Computed values

[DFT-r2SCAN] LaPdRhSn2 in #11: bulk resistivity times mean free path along the axis where the product is largest = 32.3 ×10⁻¹⁶ Ω m²